Simulation summary

* amorphous Al2O3 surface with an OH density of 7.2 nm⁻², reaction O-H* + Mo(PhEt)2 → O-Mo(PhEt)(PhEt·H)* (Mo(PhEt)2 = bis(ethylbenzene)molybdenum) at a full inhibitor layer of acetic acid (bound by AcOH + OH* → C2H3O2* + H2O; 5.4 per nm²), supercell area 1.11 nm², p_gas = 10 Pa: transition-state theory on optB88-vdW//r²SCAN+rVV10 (remark: not checked against measurements; an unconfirmed saddle; one patch of a glass that a learned potential made; the reference layer relaxed to a lower form; the slab has a lower form; with estimated vibrations) log10(k/s⁻¹) from the adsorbed state at 250 °C -31.3
* dissociation of adsorbed C2H4 into 2 adsorbed CH2 on Rh(111): r²SCAN+rVV10//rev-vdW-DF2 (remark: the same calculation in rev-vdW-DF2 missed its lab check; the slab's lower magnetic state isn't used) forward activation barrier from the adsorbed reactant 1.25 eV, apparent activation barrier, referenced to the gas-phase reactant -0.24 eV
* rhombohedral GaInO4Zn (space group R3m), Ca_Zn defect, ordered approximant, zero net defect charge: HSE06 (remark: its small supercell probably lowers the symmetry) on-site force constant of Ca along the softest direction 12.3 eV/Å², Ca self-force constant in the principal direction of intermediate stiffness 12.4 eV/Å², on-site force constant of Ca along the stiffest direction 15.0 eV/Å²
* hydroxylated monoclinic ZrO2(-111), with 4.5 bridging OH per nm², reacted BuSH (split into C4H9S (on Zr) and H (on O)), coverage 0.75 per nm²: r²SCAN on r²SCAN+rVV10 geometries (remark: other products may be lower) adsorbate-induced vacuum level shift relative to the adsorbate-free surface 0.10 eV
* the gas-phase dissociative ionization e⁻ + GeCl(OH)2 → GeCl(OH) + OH⁺ + 2 e⁻: ωB97M-V//ωB97X-D3(BJ) (remark: not checked against measurements) thermochemical threshold E_th(0 K) 14.98 eV
* L12 Al3Sc (space group Pm-3m), Be on Al's site: RPBE (remark: not checked against measurements) lowest eigenvalue of the elastic dipole tensor (positive for lattice expansion) -3.3 eV, intermediate eigenvalue of the elastic dipole tensor (positive for lattice expansion) -3.3 eV, P_1 (elastic dipole principal values ordered P_1 ≥ P_2 ≥ P_3, positive for dilatation of the crystal) -3.0 eV
* AlClI2 on Al-terminated Al3Ta(110): r²SCAN+rVV10//rev-vdW-DF2 (remark: the same calculation in rev-vdW-DF2 missed its lab check on binding energies) Gibbs adsorption energy within the harmonic approximation at 200 °C and 10 Pa -1.29 eV, Gibbs adsorption energy within the harmonic approximation at 300 °C and 10 Pa -1.02 eV, Gibbs adsorption energy within the harmonic approximation at 400 °C and 10 Pa -0.75 eV
* polar o-Hf0.5Zr0.5O2 with 3.12% of the cations replaced by Ca and 1.56% of the O sites left vacant as compensation, (001) layer under equibiaxial strain of +2%, one Zr16Hf15CaO63 special quasi-random cell, domain-wall-free switching with interchange of spacer and polar sublayers: PBEsol (remark: the same calculation in r2SCAN+rVV10 missed its lab check; real films switch at far lower fields) intrinsic coercive field from max. dE/dP along the path, forward switching 26.5 MV/cm, E_c,int from the path's maximum slope, backward direction 26.7 MV/cm